## Ba3Bi2 (space group P-3m1)
r2SCAN results
calculated bandgap: 0.50 eV

## CaSbNO2 (space group Ima2, #46)
mBEEF results
electron effective mass: 0.49 m_0

## Zr2As2TeSe (space group Imm2)
MS-B86bl results
DOS near EF (about ±0.4 eV): 0.179 states/eV per atom

## rock-salt CsF, ε_biax = +2.25% in the (001) plane, all other strains zero
r2SCAN results
calculated minimum direct energy gap: 6.155 eV

## Ca3Al2GaSi2TaO14 (space group C2, #5)
PBEsol results
mean atomic volume: 11.9 Å^3/atom

## CsNbS3 (space group Amm2, #38)
HSE06 results
calculated minimum direct energy gap: 2.435 eV
hole effective mass (harmonic mean over directions): 0.782 m_0

## InGaSe2I2 (space group P1, #1)
rVV10 results
calculated bandgap: 0.71 eV

## PbSiGe2 (space group C2/m, #12), under uniaxial strain of +3% in the [010] direction, other dimensions fixed
PBEsol results
DOS near EF (about ±0.2 eV): 0.084 states/eV per atom
strain energy Es: 6.976 meV atom⁻¹
σ (uniaxial, tension positive): 2.782 GPa

## chalcopyrite ZnSiN2
r2SCAN results
calculated bandgap: 3.79 eV

## L12 TiPd3
PBEsol+DMFT results
largest long-lived d-shell local moment in the paramagnetic state: 0.198 μB
largest instantaneous d-shell magnetic moment: 1.603 μB
m*/m_band: 1.218

## W2NbIr (space group P42/mmc, #131)
SevenNet-l3i5 (machine-learned potential) results
lowest optical phonon frequency at Γ (imaginary shown as negative): 67.12 1/cm

## Ti8Si5C (space group I-4, #82)
HSE06 results
calculated bandgap: 0.00 eV